DFT results

Q: What does LAK on r2SCAN geometries give for an In atom (neighbours O at 2.04, 2.09, 2.12 and 2.20 Å; nearest metal Ga at 3.26 Å; 2.16 Å from the defect) with the most spin in its sphere at an O vacancy (charge +1; the missing O was bonded to 2 In and 2 Zn; nearest metals Zn at 1.9 Å, In at 2.2 Å, In at 2.3 Å, Zn at 2.5 Å and Zn at 3.2 Å) in amorphous phase of InGaZnO4 (270 K/ps quench) (remark: not checked against measurements; a learned potential made the glass; the isotropic part lacks core polarization; this form is never the stable one in HSE06)?
A: The ¹¹⁵In isotropic hyperfine coupling constant is 1428 MHz, the ¹¹⁵In HFCC (smallest-magnitude principal component) is 1388 MHz, the ¹¹⁵In hyperfine coupling tensor principal component (intermediate in magnitude) is 1391 MHz and the principal ¹¹⁵In hyperfine coupling constant of greatest magnitude is 1505 MHz.

Task: estimate the LAK on r2SCAN geometries result for an In atom (neighbours O at 2.07, 2.09, 2.18, 2.21 and 2.28 Å; nearest metal Zn at 3.08 Å; 5.03 Å from the defect) at an O vacancy (charge +1; the missing O was bonded to 3 In and 2 Zn; nearest metals Zn at 1.8 Å, In at 2.2 Å, In at 2.4 Å, Zn at 2.5 Å and In at 2.7 Å) in amorphous In-Zn oxide (In:Zn = 1:2) (remark: not checked against measurements; a learned potential made the glass; it may ionize in a larger cell; the isotropic part lacks core polarization; this form is never the stable one in HSE06).
Answer: ¹¹⁵In isotropic hyperfine coupling constant 32.3 MHz, ¹¹⁵In HFCC (smallest-magnitude principal component) 31.7 MHz, ¹¹⁵In hyperfine coupling tensor principal component (intermediate in magnitude) 32.0 MHz and principal ¹¹⁵In hyperfine coupling constant of greatest magnitude 33.1 MHz

Task: estimate the LAK on r2SCAN geometries result for an In atom (neighbours O at 2.07, 2.10, 2.13, 2.19, 2.20 and 2.30 Å; nearest metal In at 3.17 Å; 2.67 Å from the defect) at interstitial H (charge 0; as H on metal; nearest metals Ga at 1.9 Å, Ga at 2.5 Å, In at 2.7 Å, Ga at 2.7 Å and In at 2.7 Å) in amorphous In-Ga mixed oxide with a molar In-to-Ga ratio of 1:1 (remark: a learned potential made the glass; the isotropic part lacks core polarization; this form is never the stable one in HSE06).
Answer: ¹¹⁵In isotropic hyperfine coupling constant -51.1 MHz, ¹¹⁵In HFCC (smallest-magnitude principal component) -50.7 MHz, ¹¹⁵In hyperfine coupling tensor principal component (intermediate in magnitude) -50.9 MHz and principal ¹¹⁵In hyperfine coupling constant of greatest magnitude -51.8 MHz

Q: What does LAK on r2SCAN geometries give for an In atom (neighbours O at 2.10, 2.13, 2.15, 2.15 and 2.23 Å; nearest metal Ga at 3.18 Å; 3.82 Å from the defect) at an O vacancy holding one H (charge 0; as H on metal; the missing O was bonded to 3 In and 1 Ga; nearest metals Ga at 1.8 Å, In at 2.2 Å, In at 2.4 Å, In at 2.8 Å and Ga at 3.0 Å) in amorphous In-Ga mixed oxide with a molar In-to-Ga ratio of 1:2 (remark: not checked against measurements; a learned potential made the glass; the isotropic part lacks core polarization; this form is never the stable one in HSE06)?
A: The ¹¹⁵In isotropic hyperfine coupling constant is 79.0 MHz, the ¹¹⁵In HFCC (smallest-magnitude principal component) is 76.0 MHz, the ¹¹⁵In hyperfine coupling tensor principal component (intermediate in magnitude) is 77.0 MHz and the principal ¹¹⁵In hyperfine coupling constant of greatest magnitude is 84.0 MHz.

Q: What does HSE06 on r2SCAN geometries give for an In atom (neighbours O at 2.03, 2.16, 2.28 and 2.40 Å; nearest metal Ga at 3.04 Å; 1.73 Å from the defect) with the most spin in its sphere at an O vacancy holding one H (charge 0; as H on metal; the missing O was bonded to 2 In and 1 Ga; nearest metals In at 1.7 Å, In at 2.0 Å, Ga at 2.2 Å, Zn at 3.4 Å and Zn at 3.5 Å) in amorphous In-Ga-Zn oxide (In:Ga:Zn = 1:3:2) (remark: not checked against measurements; a learned potential made the glass; this method's Ga and In couplings were 30 to 70% too small in two measured radicals; the isotropic part lacks core polarization; this form is never the stable one in HSE06)?
A: The ¹¹⁵In isotropic hyperfine coupling constant is 4761 MHz, the ¹¹⁵In HFCC (smallest-magnitude principal component) is 4667 MHz, the ¹¹⁵In hyperfine coupling tensor principal component (intermediate in magnitude) is 4670 MHz and the principal ¹¹⁵In hyperfine coupling constant of greatest magnitude is 4948 MHz.

Task: estimate the LAK on r2SCAN geometries result for an In atom (neighbours O at 2.06, 2.11, 2.12, 2.15 and 2.20 Å; nearest metal In at 3.13 Å; 2.78 Å from the defect) at interstitial H (charge 0; as H on metal; nearest metals Zn at 1.7 Å, Zn at 2.4 Å, In at 2.8 Å, In at 3.1 Å and Zn at 3.2 Å) in amorphous In-Zn mixed oxide with a molar In-to-Zn ratio of 2:1 (remark: a learned potential made the glass; the structure isn't a minimum in HSE06; the isotropic part lacks core polarization; this form is never the stable one in HSE06).
Answer: ¹¹⁵In isotropic hyperfine coupling constant -42.3 MHz, ¹¹⁵In HFCC (smallest-magnitude principal component) -41.3 MHz, ¹¹⁵In hyperfine coupling tensor principal component (intermediate in magnitude) -42.6 MHz and principal ¹¹⁵In hyperfine coupling constant of greatest magnitude -43.1 MHz

Task: estimate the HSE06 on r2SCAN geometries result for an In atom (neighbours O at 2.02, 2.03, 2.09 and 2.13 Å; nearest metal Zn at 3.19 Å; 5.48 Å from the defect) at an O vacancy holding one H (charge 0; as H on metal; the missing O was bonded to 1 Ga and 3 Zn; nearest metals Zn at 1.8 Å, Ga at 1.8 Å, Zn at 2.9 Å, Zn at 3.4 Å and Zn at 3.4 Å) in amorphous In-Ga-Zn oxide (In:Ga:Zn = 1:1:2) (remark: not checked against measurements; a learned potential made the glass; this method's Ga and In couplings were 30 to 70% too small in two measured radicals; the isotropic part lacks core polarization; this form is never the stable one in HSE06).
Answer: ¹¹⁵In isotropic hyperfine coupling constant 39.3 MHz, ¹¹⁵In HFCC (smallest-magnitude principal component) 37.5 MHz, ¹¹⁵In hyperfine coupling tensor principal component (intermediate in magnitude) 37.7 MHz and principal ¹¹⁵In hyperfine coupling constant of greatest magnitude 42.6 MHz

Q: What does DFT (r2SCAN) give for an In atom (neighbours O at 2.06, 2.11, 2.14, 2.19, 2.23 and 2.49 Å; nearest metal Ga at 3.07 Å; 3.96 Å from the defect) at an O vacancy (charge +1; the missing O was bonded to 2 Ga; nearest metals Ga at 1.9 Å, Ga at 2.4 Å, Zn at 2.7 Å, Ga at 2.9 Å and Zn at 3.0 Å) in non-crystalline In–Ga–Zn oxide with [In]:[Ga]:[Zn] = 1:4:1 (remark: not checked against measurements; a learned potential made the glass; this method's Ga and In couplings were 30 to 70% too small in two measured radicals; the isotropic part lacks core polarization; this form is never the stable one in HSE06)?
A: The ¹¹⁵In isotropic hyperfine coupling constant is 96.6 MHz, the ¹¹⁵In HFCC (smallest-magnitude principal component) is 95.3 MHz, the ¹¹⁵In hyperfine coupling tensor principal component (intermediate in magnitude) is 95.6 MHz and the principal ¹¹⁵In hyperfine coupling constant of greatest magnitude is 98.9 MHz.

Task: estimate the DFT (r2SCAN) result for an In atom (neighbours O at 2.13, 2.13, 2.14, 2.17 and 2.19 Å; nearest metal In at 3.22 Å; 4.53 Å from the defect) at an O vacancy (charge +1; the missing O was bonded to 2 Ga and 1 Zn; nearest metals Ga at 1.8 Å, Zn at 2.0 Å, In at 2.5 Å, Ga at 3.0 Å and Zn at 3.2 Å) in amorphous In-Ga-Zn oxide (In:Ga:Zn = 2:3:1) (remark: not checked against measurements; a learned potential made the glass; it may ionize in a larger cell; this method's Ga and In couplings were 30 to 70% too small in two measured radicals; the isotropic part lacks core polarization; this form is never the stable one in HSE06).
Answer: ¹¹⁵In isotropic hyperfine coupling constant 182 MHz, ¹¹⁵In HFCC (smallest-magnitude principal component) 179 MHz, ¹¹⁵In hyperfine coupling tensor principal component (intermediate in magnitude) 179 MHz and principal ¹¹⁵In hyperfine coupling constant of greatest magnitude 187 MHz

Task: estimate the LAK on r2SCAN geometries result for an In atom (neighbours O at 2.05, 2.14, 2.26 and 2.33 Å; nearest metal Zn at 2.76 Å; 2.83 Å from the defect) with the most spin in its sphere at an O vacancy holding one H (charge 0; as H on metal; the missing O was bonded to 3 In and 1 Zn; nearest metals Zn at 1.9 Å, In at 2.5 Å, Zn at 2.6 Å, In at 2.6 Å and In at 2.8 Å) in non-crystalline In–Ga–Zn oxide with [In]:[Ga]:[Zn] = 5:1:6 (remark: not checked against measurements; a learned potential made the glass; the structure isn't a minimum in HSE06; it may ionize in a larger cell; the isotropic part lacks core polarization; this form is never the stable one in HSE06).
Answer: ¹¹⁵In isotropic hyperfine coupling constant 3125 MHz, ¹¹⁵In HFCC (smallest-magnitude principal component) 3069 MHz, ¹¹⁵In hyperfine coupling tensor principal component (intermediate in magnitude) 3073 MHz and principal ¹¹⁵In hyperfine coupling constant of greatest magnitude 3231 MHz

Q: What does HSE06 on r2SCAN geometries give for an In atom (neighbours O at 2.11, 2.16, 2.16, 2.22, 2.26 and 2.28 Å; nearest metal Zn at 2.97 Å; 5.42 Å from the defect) at an O vacancy (charge +1; the missing O was bonded to 1 In and 2 Zn; nearest metals Zn at 1.7 Å, Zn at 2.0 Å, In at 2.4 Å, In at 3.4 Å and Zn at 3.6 Å) in amorphous In-Zn mixed oxide with a molar In-to-Zn ratio of 1:1 (remark: not checked against measurements; a learned potential made the glass; the structure isn't a minimum in HSE06; it may ionize in a larger cell; this method's Ga and In couplings were 30 to 70% too small in two measured radicals; the isotropic part lacks core polarization; this form is never the stable one in HSE06)?
A: The ¹¹⁵In isotropic hyperfine coupling constant is 49.4 MHz, the ¹¹⁵In HFCC (smallest-magnitude principal component) is 47.7 MHz, the ¹¹⁵In hyperfine coupling tensor principal component (intermediate in magnitude) is 47.9 MHz and the principal ¹¹⁵In hyperfine coupling constant of greatest magnitude is 52.6 MHz.

Task: estimate the LAK on r2SCAN geometries result for an In atom (neighbours O at 2.04, 2.08, 2.19 and 2.20 Å; nearest metal Zn at 3.01 Å; 1.9 Å from the defect) with the most spin in its sphere at an O vacancy (charge +1; the missing O was bonded to 4 In; nearest metals In at 1.9 Å, In at 2.2 Å, In at 2.3 Å, In at 2.4 Å and Ga at 3.4 Å) in non-crystalline In–Ga–Zn oxide with [In]:[Ga]:[Zn] = 3:1:2 (remark: not checked against measurements; a learned potential made the glass; it may ionize in a larger cell; the isotropic part lacks core polarization).
Answer: ¹¹⁵In isotropic hyperfine coupling constant 2724 MHz, ¹¹⁵In HFCC (smallest-magnitude principal component) 2641 MHz, ¹¹⁵In hyperfine coupling tensor principal component (intermediate in magnitude) 2647 MHz and principal ¹¹⁵In hyperfine coupling constant of greatest magnitude 2884 MHz

Task: estimate the LAK on r2SCAN geometries result for an In atom (neighbours O at 2.12, 2.15, 2.21, 2.27, 2.29 and 2.38 Å; nearest metal In at 3.39 Å; 5.1 Å from the defect) at an O vacancy (charge +1; the missing O was bonded to 2 Ga and 1 Zn; nearest metals Ga at 1.8 Å, Ga at 1.9 Å, Zn at 2.1 Å, Ga at 3.2 Å and In at 3.5 Å) in non-crystalline In–Ga–Zn oxide with [In]:[Ga]:[Zn] = 10:1:1 (remark: not checked against measurements; a learned potential made the glass; it may ionize in a larger cell; the isotropic part lacks core polarization; this form is never the stable one in HSE06).
Answer: ¹¹⁵In isotropic hyperfine coupling constant 98.0 MHz, ¹¹⁵In HFCC (smallest-magnitude principal component) 96.0 MHz, ¹¹⁵In hyperfine coupling tensor principal component (intermediate in magnitude) 97.0 MHz and principal ¹¹⁵In hyperfine coupling constant of greatest magnitude 101 MHz

Q: What does DFT (r2SCAN) give for an In atom (neighbours O at 2.09, 2.11, 2.13, 2.13 and 2.16 Å; nearest metal In at 3.28 Å; 4.83 Å from the defect) at an O vacancy (charge +1; the missing O was bonded to 1 In and 2 Zn; nearest metals In at 1.7 Å, Zn at 2.1 Å, Zn at 2.7 Å, In at 3.6 Å and In at 3.6 Å) in amorphous In-Zn oxide (In:Zn = 5:1) (remark: not checked against measurements; a learned potential made the glass; this method's Ga and In couplings were 30 to 70% too small in two measured radicals; the isotropic part lacks core polarization; this form is never the stable one in HSE06)?
A: The ¹¹⁵In isotropic hyperfine coupling constant is 103 MHz, the ¹¹⁵In HFCC (smallest-magnitude principal component) is 99.0 MHz, the ¹¹⁵In hyperfine coupling tensor principal component (intermediate in magnitude) is 99.0 MHz and the principal ¹¹⁵In hyperfine coupling constant of greatest magnitude is 112 MHz.

Q: What does HSE06 on r2SCAN geometries give for an In atom (neighbours O at 2.09, 2.13, 2.16, 2.18 and 2.21 Å; nearest metal Zn at 2.97 Å; 4.91 Å from the defect) at an O vacancy (charge +1; the missing O was bonded to 1 In and 4 Zn; nearest metals Zn at 2.0 Å, Zn at 2.0 Å, Zn at 2.0 Å, In at 2.5 Å and Zn at 2.7 Å) in amorphous In-Zn mixed oxide with a molar In-to-Zn ratio of 1:5 (remark: not checked against measurements; a learned potential made the glass; it may ionize in a larger cell; this method's Ga and In couplings were 30 to 70% too small in two measured radicals; the isotropic part lacks core polarization; this form is never the stable one in HSE06)?
A: The ¹¹⁵In isotropic hyperfine coupling constant is 48.9 MHz, the ¹¹⁵In HFCC (smallest-magnitude principal component) is 48.1 MHz, the ¹¹⁵In hyperfine coupling tensor principal component (intermediate in magnitude) is 48.3 MHz and the principal ¹¹⁵In hyperfine coupling constant of greatest magnitude is 50.4 MHz.